Simulation summary

Compound  Space group  Case  Functional  Remark  Result
chalcopyrite Ga0.5Al0.5P  -  O atom occupying a P lattice site, in the growth environment that most promotes this defect  r2SCAN with HSE06 band edges  -  defect formation energy of the +1 charge state for EF at the valence band edge 1.47 eV; defect formation energy of the -1 charge state for EF at the valence band edge 4.49 eV
AgCu2O2(SO4)2  C2/m  -  r2SCAN meta-GGA  -  shortest S–O bond length 1.44 Å; shortest Cu–O bond length 1.77 Å; shortest Ag–O bond length 2.55 Å
ordered Mg0.25Zn0.75S (210) surface  P-43m  a half layer of Zn termination above a half layer of S, Zn (out of MgZn) and 2 S, from the bulk band edges  r2SCAN meta-GGA  -  electron affinity 3.24 eV
BiSb3Se6  P21/m  Se-site vacancy, 2e site (0.59, 0.25, 0.91)  DD-RSH-CAM  further charges may be stable  ε(2+/0) − Ev 0.69 eV; Ec − ε(2+/0) 0.07 eV
BaSrAg2Te2F2  P4mm  La atom occupying a Ba lattice site, in the growth environment that most promotes this defect  r2SCAN with HSE06 band edges  further charges may be stable  defect formation energy of the +1 charge state for EF at the valence band edge -0.50 eV; defect formation energy of the -1 charge state for EF at the valence band edge 3.90 eV
CaPdSi (001) surface  P21/c  Pd termination above Ca  r2SCAN meta-GGA  -  direction-averaged surface stress (tensile positive) 1.5 N/m
SrRu2As2 (103) surface  I4/mmm  Ru termination above As  r2SCAN meta-GGA  -  surface energy per unit area 1.15 J m-2
Zn2GeSiN4  I-4  P atom occupying a Si lattice site  DD-RSH-CAM  -  ε(+/0) − Ev 4.55 eV; Ec − ε(+/0) 0.04 eV
RbAlSiO4  Pna21  -  r2SCAN with HSE06 band edges  only lower bounds  p-type doping limit above the VBM 1.31 eV; n-type pinning energy below the conduction band minimum -0.01 eV
RbMnP2O7 (110) surface  P21/c  O termination above a half layer of Rb2O2 and Rb, from the bulk band edges  r2SCAN+U  -  electron affinity 4.61 eV
HfCuSiAs (100) surface  P4/nmm  HfCuSiAs termination above HfCuSiAs  r2SCAN meta-GGA  -  outward shift δz of outer As atoms with respect to mid-slab 0.24 Å; outward shift δz of outer Cu atoms with respect to mid-slab -0.14 Å; outward shift δz of outer Hf atoms with respect to mid-slab -0.25 Å; outward shift δz of outer Si atoms with respect to mid-slab -0.08 Å
SrCaNiSi  R3m  -  r2SCAN+rVV10  -  exfoliation energy normalised by in-plane area 49.7 meV/Å²; exfoliation energy 177 meV per atom; density of states D(EF) of the free-standing layer 0.50 per eV per atom; work function difference ΔΦ between the two faces of the monolayer 0.29 eV; monolayer thickness between outermost atomic centers 3.75 Å
double perovskite calcium orthotellurate  -  Te-on-Ca antisite, position 2a, x/a = 0, y/b = 0, z/c = 0  r2SCAN with HSE06 band edges  further charges may be stable  ε(4+/2+) − Ev 1.74 eV; Ec − ε(4+/2+) 3.72 eV; ε(2+/0) − Ev 3.61 eV; Ec − ε(2+/0) 1.84 eV; ε(0/2-) − Ev 3.83 eV; Ec − ε(0/2-) 1.62 eV
ordered BaSe0.8S0.2  Immm  F atom occupying a S lattice site, in the growth environment that most promotes this defect  r2SCAN+rVV10 with HSE06 band edges  -  defect formation energy of the +1 charge state for EF at the valence band edge -1.98 eV; defect formation energy of the 0 charge state for EF at the valence band edge 0.82 eV
aluminum tantalate (AlTaO4)  I41md  Ta-on-Al antisite  r2SCAN with HSE06 band edges  -  number of unpaired spins in charge state +2 0.00; number of unpaired spins in charge state +1 1; number of unpaired spins in charge state 0 0.00; number of unpaired spins in charge state -1 1; number of unpaired spins in charge state -2 0.00
alpha-magnesium sulfate  -  C atom occupying an O lattice site, 8f site at (0, 0.25, 0.06)  r2SCAN with HSE06 band edges  -  number of unpaired spins in charge state +2 0.00; number of unpaired spins in charge state +1 1; number of unpaired spins in charge state 0 0.00; number of unpaired spins in charge state -1 1; number of unpaired spins in charge state -2 0.00
trigonal yttrium oxyfluoride  -  Zr atom occupying an Y lattice site  HSE06 hybrid DFT  -  ZPL energy for hole capture by the 0 charge state 5.56 eV; relaxation energy E_rel (hole capture, initial charge 0) 1.35 eV; ⟨ħω⟩ (h⁺ capture, initial q = 0) 66 meV; HR factor S, lower limit (h⁺ capture, charge state 0) 20.5; classical barrier ΔEb for non-radiative hole capture in the 0 charge state 3.30 eV; vertical emission energy for radiative hole capture by the 0 state 4.21 eV
rhodium(III) oxide(II)  -  (001) facet, a half layer of O termination above O and Rh, from the bulk band edges  r2SCAN meta-GGA  -  electron affinity 5.39 eV
YTiSi  P4/nmm  (101) surface, ending in Si over Ti  r2SCAN meta-GGA  -  direction-averaged surface stress (tensile positive) 0.5 N/m
Sr4IrO6 (10-11) surface  R-3c  O termination above 2 Sr, from the bulk band edges  HSE06 hybrid DFT  -  ionisation energy 2.88 eV
4H-silicon carbide  P63mc  H interstitial  HSE06 hybrid DFT  -  spin magnetic moment in the +1 charge state 0 μB; spin magnetic moment in the -1 charge state 0 μB
monoclinic gallium(III) sulfide  Cc  S-on-Ga antisite, position 4a, x/a = 0, y/b = 0.07, z/c = 0  r2SCAN with HSE06 band edges  further charges may be stable  number of unpaired spins in charge state +2 1; number of unpaired spins in charge state +1 0.00; number of unpaired spins in charge state 0 1; number of unpaired spins in charge state -1 0.00; number of unpaired spins in charge state -3 0.00
BN  F-43m  Mg on B's site next to a vacancy of B  HSE06 hybrid DFT  Mg_B–v_B can rearrange into a lower defect; another spin is within 0.1 eV  spin magnetic moment in the -1 charge state 1 μB; spin magnetic moment in the -2 charge state 0 μB
ordered CaBr1.5Cl0.5  C2/m  -  HSE06 hybrid DFT  -  theoretical Eg (monolayer) 6.50 eV
bismuth dioxide (BiO2)  C2/c  (100) facet, a half layer of Bi termination above O  r2SCAN meta-GGA  -  outward shift δz of outer Bi atoms with respect to mid-slab -0.65 Å
Zr2Co12P7 (10-10) surface  P-6  Co termination above P, Co and Co  r2SCAN meta-GGA  -  work function Φ 4.75 eV
SrCa(O2)2  C2  (100) surface, ending in O over half a plane of O and SrCa, from the bulk band edges  r2SCAN meta-GGA  -  electron affinity 3.18 eV
β-lithium orthotantalate  -  Ti atom occupying a Ta lattice site  r2SCAN with HSE06 band edges  further charges may be stable  zero-phonon line energy E_ZPL for capture of an electron by the defect with charge 0 4.79 eV; E_rel (e⁻ capture at q = 0) 1.60 eV; mean phonon energy ħω for electron capture at q = 0 65 meV; lower limit of the Huang-Rhys parameter for electron capture at q = 0 24.5; classical electron capture barrier ΔEb (initial charge 0) 1.60 eV; vertical emission energy for radiative electron capture by the 0 state 3.20 eV
WRu3 (0001) surface  P63/mmc  WRu3 termination above WRu3  r2SCAN meta-GGA  -  outward shift δz of outer W atoms with respect to mid-slab -0.15 Å; outward shift δz of outer Ru atoms with respect to mid-slab -0.05 Å
DyNiBi  F-43m  Sb atom occupying a Bi lattice site, in the growth environment that most promotes this defect  r2SCAN with HSE06 band edges  -  defect formation energy of the 0 charge state for EF at the valence band edge 0.01 eV
MgTa2O6  P42/mnm  Mg vacancy, in the growth that favours it most  r2SCAN with HSE06 band edges  -  defect formation energy of the +4 charge state for EF at the valence band edge 2.18 eV; defect formation energy of the +3 charge state for EF at the valence band edge 1.72 eV; defect formation energy of the +1 charge state for EF at the valence band edge 3.23 eV; defect formation energy of the -2 charge state for EF at the valence band edge 5.53 eV
Cu2ZnIn2S5  Cm  Cu-on-Zn antisite, in the growth environment that most promotes this defect  r2SCAN with HSE06 band edges  -  defect formation enthalpy with the Fermi energy at midgap -0.04 eV